Crystal & Symmetry & Functional & Remark & Result \\
\hline
GeHf₂Li₄O₁₀Si & P-4m2, No. 115 & DFT-PBEsol & doubtful & mh* (harmonic average over directions) 0.872 m₀ \\
O₆RuSr₂Zr & P4/mmm, No. 123 & DFT-PBEsol & not the ground state & enthalpy of formation -2.58 eV atom⁻¹ \\
Ge₂IrNiPd₂ & P-4m2, No. 115 & DFT-r2SCAN & - & D(E) averaged from about 0.2 eV below to about 0.2 eV above EF 0.353 states/eV per atom \\
vacancy-ordered double perovskite Cl₆Cs₂Ti & - & DFT-HSE06 & - & calculated direct band gap 3.605 eV \\